Calculated properties

dielectric-dependent r2SCAN hybrid on r2SCAN geometries run on cubic Si (Fd-3m), Tl substituting for Si at an undissociated 60° dislocation, Burgers vector 1/2⟨110⟩, line along ⟨110⟩, glide plane (111), core structure: glide set, with a 5/7 ring and its core atoms paired along the line, one defect per 15.4 Å of line (remark: the same calculation in r2SCAN missed its lab check) finished: binding energy to the dislocation (positive if they attract, charge -1) = 1.28 eV
HSE06 on r2SCAN geometries run on cubic GaAs (F-43m), substitutional Au on the Ga site at the Ga-core 90° Shockley partial, Burgers vector 1/6⟨112⟩, line along ⟨110⟩, glide plane (111), core structure: glide set, with the double-period reconstruction, one defect per 16.0 Å of line (remark: the same calculation in r2SCAN missed its lab check in Si) finished: binding energy to the dislocation (positive if they attract, Fermi level at mid-gap, charge 0 at the core and -1 in the bulk) = 1.42 eV, binding energy to the dislocation (positive if they attract, charge 0) = 1.74 eV